Simulation summary

one Si atom on free-standing pristine monolayer 1H-WS2, at the transition state for passing through / HSE06-D3(BJ) on r2SCAN+rVV10 geometries (remark: bonds of the sheet break open) / theoretical gap between the filled and empty levels at Γ (in a periodic sheet of 81 atoms) 1.02 eV
single carbon atom on a suspended single-layer 1H-MoS$_{2}$ membrane with one sulfur atom missing from its upper side, TS geometry for crossing the membrane / HSE06-D3(BJ) on r2SCAN+rVV10 geometries (remark: bonds of the sheet break open; new bonds form within the sheet) / theoretical gap between the filled and empty levels at Γ (in a periodic sheet of 80 atoms) 1.06 eV
single oxygen atom on a suspended single-layer 1H-MoS$_{2}$ membrane with one sulfur atom missing from its upper side, deposited from below, where it comes to rest / HSE06-D3(BJ) on r2SCAN+rVV10 geometries / theoretical gap between the filled and empty levels at Γ (in a periodic sheet of 80 atoms) 1.70 eV